ωB97M-V//r2SCAN+rVV10 gives the reaction O-Si(OEt)3* → O-SiH(OEt)2* + MeCH=O (β-hydride elimination; following O-H* + Si(OEt)4 → O-Si(OEt)3* + EtOH; the grafted Si is bonded to one O of the surface) on hydroxylated (101) surface of α-cristobalite SiO₂, 4.9 OH nm⁻², all single silanols (surface supercell of 1.63 nm²) (remark: not checked against measurements) an activation barrier of 3.41 eV and a ΔE‡_rev (adsorbed products) of 1.51 eV.
r2SCAN+rVV10 predicts that the etch step (*Ge)(*GeH)2GeBr + H2O(g) → (*Ge)(*GeH)GeBr(OH) + *GeH2 (H2O breaking the Ge-Ge chain bond) on Ge(110) with a monolayer of H (one on each outermost Ge atom) (in-plane cell area of 1.36 nm²) (remark: this method missed its lab check on barriers) has an energy barrier from the adsorbed reactants to the transition state of 2.57 eV, a saddle-point energy relative to the separated-reactant asymptote of 2.34 eV and a ΔE‡_rev of 1.07 eV.